Compound, Case, Functional, Remark, Result
"AlN (wurtzite), Zn content 8.33% and Ti content 8.33% of cation sites", "(0001) film, -2% biaxial strain, one Al₄₀Zn₄Ti₄N₄₈ SQS, single-domain", LDA, not checked against measurements, elastic stiffness constant C11 394 GPa; elastic stiffness constant C12 174 GPa; elastic stiffness constant C13 128 GPa; elastic stiffness constant C33 377 GPa; elastic stiffness constant C44 94 GPa
"wurtzite AlN with 8.33% In on the cation sublattice, the In atoms filling neighboring basal planes in turn", "single-domain configuration, supercell of Al₄₄In₄N₄₈, σij = 0 for all components", r2SCAN, not checked against measurements, elastic stiffness constant C11 381 GPa; elastic stiffness constant C12 133 GPa; elastic stiffness constant C13 105 GPa; elastic stiffness constant C33 374 GPa; elastic stiffness constant C44 112 GPa
HfO₂ (Pca2₁), "monodomain (101) film at a biaxial strain of -2%, Voigt axes set with 1 on the long axis and 3 on the polarization vector counted from the fluorite structure", r2SCAN, not checked against measurements, elastic stiffness constant C11 431 GPa; elastic stiffness constant C22 414 GPa; elastic stiffness constant C33 417 GPa; elastic stiffness constant C23 143 GPa; elastic stiffness constant C13 129 GPa; elastic stiffness constant C12 180 GPa
"wurtzite Al₀.₈₃Sc₀.₁₇N doped with O (6.25% of anion sites), charge-compensated by cation vacancies (2.08% of cation sites)", "fully relaxed, single Al₃₉Sc₈N₄₅O₃ SQS, single domain", PBEsol, not checked against measurements, elastic stiffness constant C11 316 GPa; elastic stiffness constant C12 138 GPa; elastic stiffness constant C13 119 GPa; elastic stiffness constant C33 240 GPa; elastic stiffness constant C44 98 GPa
polar orthorhombic (Pca21) Hf0.5Zr0.5O2 with Lu on 3.12% of the cation sites and Ta on 3.12% of the cation sites, "stress-free, one quasi-random Hf15Zr15LuTaO64 cell, single domain, axis 1 the long one and 3 along the polarization as counted from fluorite", PBEsol, not checked against measurements, elastic stiffness constant C11 373 GPa; elastic stiffness constant C22 385 GPa; elastic stiffness constant C33 372 GPa; elastic stiffness constant C23 128 GPa; elastic stiffness constant C13 114 GPa; elastic stiffness constant C12 147 GPa
polar orthorhombic ZrO₂ with both Ge substitution (6.25% of cation sites) and uncompensated O-site vacancies (1.56% of O sites), "at zero stress, single quasirandom Zr₃₀Ge₂O₆₃ supercell without domain walls, tensor axes: 1 long axis, 3 along P (P = 0 in fluorite)", HSE06, not checked against measurements, elastic stiffness constant C11 305 GPa; elastic stiffness constant C22 373 GPa; elastic stiffness constant C33 366 GPa; elastic stiffness constant C23 123 GPa; elastic stiffness constant C13 86 GPa; elastic stiffness constant C12 117 GPa
wurtzite ZnO with Mg on 58.3% of the cation sites, "stress-free, one quasi-random Mg28Zn20O48 cell, single domain", LDA, not checked against measurements, elastic stiffness constant C11 209 GPa; elastic stiffness constant C12 121 GPa; elastic stiffness constant C13 110 GPa; elastic stiffness constant C33 177 GPa; elastic stiffness constant C44 47 GPa
"ZnO (wurtzite), Li content 16.7% and Y content 16.7% of cation sites", "fully relaxed, single Zn₃₂Li₈Y₈O₄₈ SQS, single domain", r2SCAN, not checked against measurements, elastic stiffness constant C11 150 GPa; elastic stiffness constant C12 101 GPa; elastic stiffness constant C13 85 GPa; elastic stiffness constant C33 152 GPa; elastic stiffness constant C44 38 GPa
"GaN (wurtzite), Mg content 25% and Zr content 25% of cation sites", "fully relaxed, single Ga₂₄Mg₁₂Zr₁₂N₄₈ SQS, single domain", PBEsol, not checked against measurements, elastic stiffness constant C11 239 GPa; elastic stiffness constant C12 124 GPa; elastic stiffness constant C13 111 GPa; elastic stiffness constant C33 157 GPa; elastic stiffness constant C44 69 GPa
polar orthorhombic (Pca21) HfO₂ with In on 6.25% of the cation sites and compensating vacancies on 1.56% of the O sites, "single-domain (001) epitaxial film at -2% in-plane biaxial strain, single Hf₃₀In₂O₆₃ SQS, 1 ∥ long axis, 3 ∥ polarization defined relative to the fluorite phase", r2SCAN+rVV10, not checked against measurements, elastic stiffness constant C11 459 GPa; elastic stiffness constant C22 416 GPa; elastic stiffness constant C33 439 GPa; elastic stiffness constant C23 157 GPa; elastic stiffness constant C13 147 GPa; elastic stiffness constant C12 204 GPa
"AlN (wurtzite), Mg content 16.7% and Hf content 16.7% of cation sites", "(0001) film, +1% biaxial strain, one Al₃₂Mg₈Hf₈N₄₈ SQS, single-domain", r2SCAN+rVV10, not checked against measurements, elastic stiffness constant C11 303 GPa; elastic stiffness constant C12 133 GPa; elastic stiffness constant C13 122 GPa; elastic stiffness constant C33 205 GPa; elastic stiffness constant C44 107 GPa
wurtzite ZnO with 8.33% Li on the cation sublattice compensated by V_O on 4.17% of O sites, "fully relaxed, single Zn₄₄Li₄O₄₆ SQS, single domain", PBEsol, not checked against measurements, elastic stiffness constant C11 169 GPa; elastic stiffness constant C12 102 GPa; elastic stiffness constant C13 91 GPa; elastic stiffness constant C33 183 GPa; elastic stiffness constant C44 31 GPa